First-principles data

C₁₅H₁₁BrF₃NO₂S (P2₁) by r2SCAN+rVV10 => me* 4.90 m_e
CsGdMgTe3 (Cmcm) by r2SCAN+rVV10 => me* 27.00 m_e
CuLiF₂ (R3̄m) by r²SCAN => me* 1.60 m_e
CsRbI₂O₆ (Pm) by r²SCAN => me* 0.62 m_e
RhBa₆P₂Cl₃ (C2/m) by r2SCAN+rVV10 => me* 2.80 m_e
Rb2TeI2Br4 (I4/mmm) by r2SCAN+rVV10 => me* 0.35 m_e
LiTl2PS4 (Fddd) by r2SCAN+rVV10 => me* 0.83 m_e
In₂HgSe₃S (P1) by r2SCAN+rVV10 => me* 0.14 m_e